monoclinic ordered Na2AgI0.5Cl2.5 (C2/m) by PBEsol => E_f -1.29 eV atom⁻¹
RbAgPtF6 (P312) by PBEsol => single-crystal elastic constant C13 15.13 GPa, single-crystal elastic constant C33 19.23 GPa, single-crystal elastic constant C44 9.71 GPa, ν (Hill average) 0.350
monoclinic RbAuI4O12 (C2), molybdenum substitutional on iodine (site 1 of 2), 1 out of 8 by PBEsol => substitutional energy -4.70 eV
monoclinic MnPSe4 (C2/m), 2D slab, layer number N = 1 by PBEsol => work function φ 5.26 eV
VGe (P213), (001) surface, 9.6 Å film by rMS-RPBEl => work function φ 4.01 eV
tetragonal ZrNbZn6 (P4/mmm), silver substitutional on zinc (next to 4 Nb and 8 Zn), 1 out of 24 by LDA => DOS near EF (about ±0.4 eV) 0.582 states/eV per atom
Rb2K2OBr2 (I4/mmm), (001) surface, 8.6 Å film by HSE06 => calculated smallest valence-to-conduction band gap at the same k-point 2.307 eV
Cu2CrGaO4 (C2/m), Ni substituting for Cu, 1 in 8 by r²SCAN+rVV10 => total spin magnetic moment of the cell 1 Bohr magnetons, largest on-site spin moment 2.552 Bohr magnetons
Nb6C3N (R3), neutral C-on-N antisite, 40-atom cell, from the pure elements by vdW-DF-cx (remark: doubtful: it includes the strain energy of another functional's geometry) => formation enthalpy 1.82 eV
monoclinic LaCuO3 (100) surface (P2_1/c), 12.8 Å slab by vdW-DF3-opt2 => electron affinity (EA) 3.43 eV
hexagonal CaLaPd4Ga2 (11-20) surface (P-6m2), 4.4 Å slab by WC => DOS near EF (about ±0.2 eV) 0.579 states/eV per atom
hexagonal chromium phosphide (P-6m2) by v2-sregTM => DOS near EF (about ±0.4 eV) 0.567 states/eV per atom
rhombohedral MgSc2MnO6 (R-3) by LDA => largest on-site spin moment 2.859 Bohr magnetons
tetragonal ordered Mg0.5Zn0.5Sc (110) surface (P4mm), 11.1 Å slab by HSEsol => calculated band-gap energy 0.00 eV
monoclinic ordered Al1.5Ga0.5TiO5 (Cm) by r2SCAN => cell volume per atom 10.4 A^3/atom
geikielite (magnesium titanate), (10-11) surface, 8.3 Å slab by HSE06 => ionization energy 7.20 eV
Zr3AlN (Cmcm) by SOGGA => DOS near EF (about ±0.4 eV) 0.605 states/eV per atom
rhombohedral K3WO3F3 (R3), barium substitutional on potassium (site 2 of 3), 1 out of 12 by r2SCAN => total spin magnetic moment of the cell 1 Bohr magnetons, largest on-site spin moment 0.139 Bohr magnetons
monoclinic La2Mn2CGe2 (010) surface (C2/m), 8.2 Å slab by r2SCAN => magnetic moment per atom 1.01 μB per atom
tetragonal Pd5HgP (P4/mmm), gold substitutional on mercury, 1 out of 4 by vdW-DF3-opt1 => substitutional energy 0.48 eV
trigonal CdZn5SeTe5 (P3m1), antimony substitutional on selenium, 1 out of 4 by r²SCAN+rVV10 (remark: doubtful: it includes the strain energy of another functional's geometry) => substitutional energy 2.38 eV
β-technetium trichloride by r²SCAN+rVV10 => DOS near EF (about ±0.4 eV) 0.636 states/eV per atom
cubic La7Ac (Fm-3m) by r2SCAN => bulk modulus B0 23 GPa
rhombohedral Ta2VFe3 (R-3m) by PBEsol+DMFT => largest screened d-shell local moment in the paramagnetic phase 0.644 Bohr magnetons, largest instantaneous d-shell magnetic moment 1.910 Bohr magnetons